Calculated properties

derived from diffusion Monte Carlo on cohesion (with LDA's fixed nodes) and from the RPA on formation and cohesion (on r²SCAN's orbitals) predicts that chalcopyrite BeCN2 in #122 has an amount by which the random phase approximation underestimates the cohesive energy of 0.23 eV/atom.